{"compound": "amorphous HfOF2 (a-HfOF2)", "system": "reaction Hf* + 4 F* + 4 Ga(NMe2)3(g) → Hf vacancy + Hf(NMe2)4(g) + 4 GaF(NMe2)2(g) at a top Hf atom (originally bonded to 6 F), periodic surface cell, 1.39 nm² in area", "method": "r2SCAN+rVV10", "remark": "this method missed its lab check on which materials etch; one site of one small amorphous model", "overall reaction energy per atom removed [eV]": 4.79}
{"compound": "RuCp2 adsorbed on bare Cu(100)", "system": "coverage 0.99 per nm², intact", "method": "r2SCAN+rVV10", "remark": "partly dissociated, with a bond stretched by over 18%", "total Bader charge summed over the adsorbate atoms, net of nuclear charge [e]": -0.39, "ΔΦ [eV]": -1.21}
{"compound": "gas-phase dissociative electron attachment e⁻ + CrCp(CO)(NO) → Cr(CO)(NO) + Cp⁻", "method": "r2SCAN-D4//ωB97X-D3(BJ)", "remark": "not checked against measurements", "reaction threshold energy from thermochemistry at 0 K [eV]": 2.15}
{"compound": "reaction Ni(tmeda)* → Ni* + tmeda* on Si-terminated NiSi2(111) precovered with 15.6 Ni per nm²", "system": "1.15 nm² cell, tmeda: tetramethylethylenediamine", "method": "optB88-vdW//rev-vdW-DF2", "remark": "this method puts whole depositions too far uphill", "ΔE_rxn (species adsorbed separately) [eV]": -0.03}
{"compound": "diamond cubic Si", "space_group": "Fd-3m", "system": "In on Si's site next to Se on Si's site, net spin 0 μB at charge +1 and 1 μB at charge 0", "method": "DD-r2SCAN", "remark": "such values missed their lab check", "reorganisation energy λ for q = +1, starting at the q = 0 equilibrium geometry [eV]": 0.06, "S_HR in charge state +1, from the geometry of charge state 0": 3.6, "effective phonon energy ħΩ in charge state +1, along the +1/0 configuration coordinate [meV]": 16, "reorganisation energy λ for q = 0, starting at the q = +1 equilibrium geometry [eV]": 0.05, "S_HR in charge state 0, from the geometry of charge state +1": 3.3, "effective phonon energy ħΩ in charge state 0, along the +1/0 configuration coordinate [meV]": 15}
{"compound": "W", "space_group": "#229", "system": "(v_W + Ni_W) complex, in the lowest-lying minimum on its diffusion path", "method": "r²SCAN", "remark": "the same calculation in PBEsol missed its lab check", "relaxation volume ΔV_rel [Å^3]": -9.6}
{"compound": "gas-phase ligand exchange Co(Me-amd)2 + Al(CH3)3 → Co(Me-amd)(CH3) + Al(Me-amd)(CH3)2", "system": "Me-amd: N,N'-dimethylacetamidinate", "method": "r2SCAN-D4//ωB97X-D3(BJ)", "remark": "not checked against measurements", "enthalpy of reaction at 298 K [kJ/mol]": -34.1}
{"compound": "zinc-blende GaP", "space_group": "#216", "system": "point defect I_P", "method": "r²SCAN", "minimum I–Ga interatomic distance in charge state +1 [Å]": 2.75, "off-centre displacement of the I atom at charge +1 [Å]": 0.18, "minimum I–Ga interatomic distance in charge state 0 [Å]": 2.75, "off-centre displacement of the I atom at charge 0 [Å]": 0.29}
{"compound": "amorphous In-Zn-O with In:Zn = 2:1", "system": "O atom (neighbours Zn at 1.91 Å (which has 4 O), Zn at 2.01 Å (4 O), In at 2.30 Å (6 O)), defect-free quenched configuration #5, spectral broadening 1 eV, measured ZnO peak used as the energy calibration standard", "method": "r2SCAN with half a core hole", "remark": "such values missed their lab check; a learned potential made the glass", "O K-edge absorption onset at a cross section of 0.25 Mb [eV]": 530.99, "O K-edge absorption centroid position in the 528–548 eV window [eV]": 537.98, "O K-edge NEXAFS peak position (1st of 3) [eV]": 533.9, "O K-edge photoabsorption peak location (no. 2 of 3) [eV]": 536.3, "hν at O K-edge XAS peak 3 of 3 [eV]": 543.4}
{"compound": "loss of one H atom from adsorbed Mo(CH2CHCHCH2)3 to the Mo(110) surface, leaving Mo(CH2CHCHCH2)2(CH2CHCCH2)* and H*, at a CO precoverage of 9.1 per nm²", "system": "slab area 1.75 × 10⁻¹⁴ cm² per cell", "method": "r2SCAN+rVV10//rev-vdW-DF2", "remark": "the same calculation in rev-vdW-DF2 missed its lab check on clean surfaces' barriers; it binds differently on the clean surface", "transition-state energy relative to that on the clean surface, both referenced to the gas phase [eV]": 6.10}
{"compound": "gas-phase oxygen transfer Cu(acac) + N2O → CuO(acac) + N2", "system": "acac: acetylacetonate", "method": "transition-state theory with Eckart tunneling on ωB97M-V//ωB97X-D3(BJ)", "remark": "this method missed its lab check on rates; needs a change of spin, so may be far slower; a path in another spin may be far faster; a far lower saddle may exist", "log_10 P_rxn per collision (triplet PES, T = 100 °C, high-pressure limit)": -22.5, "log_10 P_rxn per collision (triplet PES, T = 200 °C, high-pressure limit)": -18.6, "log_10 P_rxn per collision (triplet PES, T = 300 °C, high-pressure limit)": -16.1, "log_10 P_rxn per collision (triplet PES, T = 400 °C, high-pressure limit)": -14.3}
{"compound": "hydroxylated tetragonal SrTiO3 (001), SrO termination, with bridging OH (shared by two Sr) at 3.3 per nm² and lattice OH at 3.3 per nm²", "system": "etch step *Ti + *OH + HF(g) + NH3(g) → *Ti-F + H2O(g) + NH3(g) (HF turning OH into H2O, with NH3 as the proton's relay, with its F going to Ti), periodic surface cell, 1.21 nm² in area", "method": "r2SCAN+rVV10", "remark": "not checked against measurements; a better way to the gas may need less; a higher saddle may lie on the way; the saddle covers only a later part of the step; the surface is metastable, as it has a lower form", "effective activation energy E_a,eff (largest uphill climb from any state to a later one, desorption included) [eV]": 2.55}